Simulation summary

wurtzite gallium mononitride (P6_3mc), Be_Ga-Be_Ga associate, charge -1, spin 1/2, about Cs symmetry, nucleus: N with 4 Ga at 1.94 to 1.96 Å, 3.0 Å from the atom with the most spin, mean of 2 alike by DD-PBE0 on HSE06 geometries → a_iso(¹⁴N) 3.45 MHz, ¹⁴N anisotropic hyperfine constant b (A∥ = a + 2b) 1.88 MHz, quadrupolar coupling constant C_Q for nitrogen-14 -0.11 MHz, ∫(ρ↑ − ρ↓) dV over the atom's Voronoi cell 0.032 electrons
wurtzite aluminium nitride, N_i-Ge_Al associate, charge -1, spin 1/2, about Cs symmetry, nucleus: N with 3 Al at 1.83 to 1.91 Å and 1 Ge at 2.03 Å, 2.03 Å from the atom with the most spin by PBEsol on HSE06 geometries (remark: this charge is never the stable one) → a_iso(¹⁴N) 38.5 MHz, ¹⁴N anisotropic hyperfine constant b (A∥ = a + 2b) 6.52 MHz, quadrupolar coupling constant C_Q for nitrogen-14 1.67 MHz, ∫(ρ↑ − ρ↓) dV over the atom's Voronoi cell 0.136 electrons
cubic boron nitride, Cr_B, charge 0, spin 3/2, about C2v symmetry, nucleus: N with 4 B at 1.53 to 1.57 Å, 3.99 Å from the atom with the most spin, mean of 2 alike by DD-PBE0 on HSE06 geometries → a_iso(¹⁴N) 2.00 MHz, ¹⁴N anisotropic hyperfine constant b (A∥ = a + 2b) 0.26 MHz, quadrupolar coupling constant C_Q for nitrogen-14 -0.58 MHz, ∫(ρ↑ − ρ↓) dV over the atom's Voronoi cell 0.010 electrons